DFT results

| formula | symmetry | case | method | result |
|---|---|---|---|---|
| hexagonal Ti2AlN | P63/mmc | Os diffusing interstitially | r2SCAN | Bader charge of Os (at the transition state) -3.97 e; magnetic moment of Os (at the transition state) 0 μB; relaxation volume (at the transition state) 14.8 Å³; shortest Os-Al distance (at the transition state) 2.28 Å; shortest Os-Ti distance (at the transition state) 2.53 Å |
| HfN | Fm-3m | Os migration by the interstitial mechanism | r2SCAN | Bader charge of Os (at the transition state) -0.56 e; magnetic moment of Os (at the transition state) 0 μB; relaxation volume (at the transition state) 28.4 Å³; shortest Os-N distance (at the transition state) 2.02 Å; shortest Os-Hf distance (at the transition state) 2.26 Å |
| V2N | P-31m | Os migration by the vacancy mechanism, on V's site, paired with a vacancy of V | r2SCAN | Bader charge of Os (in the lowest state) -0.29 e; magnetic moment of Os (in the lowest state) 0 μB; relaxation volume (in the lowest state) -1.5 Å³; shortest Os-N distance (in the lowest state) 2.02 Å |
| orthorhombic IrSi | Pnma | Os diffusion via vacancies, Ir sublattice, paired with V_Ir, lattice parameters b < a < c | r2SCAN | Bader charge of Os (at the transition state) -1.22 e; magnetic moment of Os (at the transition state) 0 μB; relaxation volume (at the transition state) 1.5 Å³; shortest Os-Si distance (at the transition state) 2.31 Å; shortest Os-Ir distance (at the transition state) 2.81 Å |